{"compound": "gas-phase reaction BH2(NEt2) → BH + HNEt2", "method": "ωB97M(2)//PBE0-D3(BJ)", "remark": "not checked against measurements; the saddle lies below the separated products; the program warned about an electronic state", "one-step activation enthalpy at 298 K [kJ mol⁻¹]": 442.2}
{"compound": "the reaction CFCOH* → CFCO* + H* on Cu(111)", "method": "RPBE//rev-vdW-DF2", "activation energy from the adsorbed reactant [eV]": 1.49, "transition-state energy relative to the gas-phase reactant [eV]": -0.35}
{"compound": "Co(0001) substrate with a pseudomorphic Ru coating", "method": "r2SCAN+rVV10", "remark": "this method missed its lab check on wetting; the program warned about an electronic state", "layer-resolved formation energy per atom, ML 2, relative to unstrained bulk metal [eV]": 0.66, "layer-resolved formation energy per atom, ML 3, relative to unstrained bulk metal [eV]": 0.68}
{"compound": "N-site-doped GaN (P63mc, [Si]/([Si]+[N]) = 6.25%, N_Si = 2.7×10²¹ cm⁻³)", "system": "periodic array of neutral dopants, at the undoped r2SCAN lattice, no spin-orbit coupling", "method": "HSE06 on r2SCAN geometries", "remark": "not checked against measurements; the valence band edge is ill-defined", "calculated mean energy of the third-lowest minority-spin impurity band in the gap (above the valence band edge) [eV]": 2.11, "calculated bottom of the third-lowest minority-spin impurity band in the gap (above the valence band edge) [eV]": 1.23, "calculated top of the third-lowest minority-spin impurity band in the gap (above the valence band edge) [eV]": 2.78, "filling of the third-lowest minority-spin impurity band in the gap [%]": 22, "share on Si of the third-lowest minority-spin impurity band in the gap [%]": 27, "share on Si's neighbors of the third-lowest minority-spin impurity band in the gap [%]": 34}